First-principles data

a calculation of effective masses (r2SCAN on HSE06's structure, without spin-orbit coupling) predicts that Ca2 O3 Tl2 (R-3m, rhombohedral) (remark: or more) has a largest principal value of the conduction-band effective mass tensor of 50 m₀. r2SCAN+rVV10 gives Cl2 O5 Sc2 Sr3 (I4/mmm, tetragonal) (remark: or more) a largest principal value of the conduction-band effective mass tensor of 50 m₀ and a maximum eigenvalue of the hole effective-mass tensor of 50 m₀.